HISS gives the Sc-Zr compound Sc4Zr in I4/m, #87 a calculated energy band gap of 0.00 eV. optB88-vdW predicts that AgAuP2O4 in Pm (remark: doubtful: it includes the strain energy of another functional's geometry) has an E_form of -1.06 eV atom⁻¹. HSE06+D3(BJ) predicts that Ta2Sn2S7Se in P3m1, #156 has an electronic density of states near the Fermi level (within about 0.4 eV) of 0.239 states/eV per atom. r2SCAN-L gives Sc2SbSe in Pnma, #62 (remark: doubtful: it includes the strain energy of another functional's geometry) an E_form of -1.41 eV atom⁻¹. HSE12s predicts that the Sc-Cu-Au-Al compound Sc6CuAuAl4 in I4/mmm, #139 has a cell volume per atom of 19.1 A^3/atom. HSE06 gives an Y-on-vanadium substitution in V-Pd compound VPd3 in Pm-3m, #221 (substituted fraction x = 1/8) (remark: doubtful: the run may have ended in a false, metastable or unconverged electronic or spin state) an electronic density of states near the Fermi level (within about 0.4 eV) of 0.563 states/eV per atom, an electron spin polarization in an energy window around EF of 36.16 %, a total magnetization of the cell of 12.79 μ_B and a maximum spin magnetic moment on a single atom of 2.195 μ_B. HSE06 gives LiMoS2 in P-1 a calculated width of the largest electronic gap close to EF of 1.622 eV and a calculated highest occupied to lowest unoccupied eigenvalue gap of 1.622 eV. r2SCAN gives a neutral Pd-on-Br antisite (site 2 of 2) in Ba4PtPdBr2 in P2/m (32-atom cell) an average outward relaxation of the first-neighbor shell around the defect of -0.189 Å and a maximum host-atom displacement of 0.220 Å.